We ran r2SCAN on an O atom (bonded to 2 Ga and 1 Zn; 3.74 Å from the defect) at interstitial H (charge +1; as a hydroxyl; nearest metals Ga at 2.3 Å, Zn at 2.6 Å, Zn at 2.9 Å, Zn at 3.6 Å and Zn at 3.6 Å) in low-density a-InGaZnO4 (ρ = 5.53 g/cm³) (remark: not checked against measurements; a learned potential made the glass; includes a lasting rearrangement of the glass; without the cell's charged background, about 0.2 eV higher per unit of positive charge; with the core hole its sign may differ) and found that its initial-state O 1s binding-energy shift (relative to its element's mean in the defect-free film) is -0.28 eV and its initial-state O 1s binding-energy shift (relative to the same atom without the defect) is -0.02 eV. We ran r2SCAN on an O atom (bonded to 1 In, 2 Ga and 1 Zn; 3.14 Å from the defect) at an O vacancy (charge +2; the missing O was bonded to 2 In and 1 Ga; nearest metals Ga at 2.4 Å, In at 2.6 Å, Ga at 3.2 Å, In at 3.3 Å and Zn at 3.4 Å) in amorphous mixed oxide of indium, gallium and zinc in the atomic proportions 3:1:2 (remark: not checked against measurements; a learned potential made the glass; without the cell's charged background, about 0.2 eV higher per unit of positive charge; with the core hole its sign may differ) and found that its initial-state O 1s binding-energy shift (relative to its element's mean in the defect-free film) is 0.04 eV and its initial-state O 1s binding-energy shift (relative to the same atom without the defect) is 0.31 eV.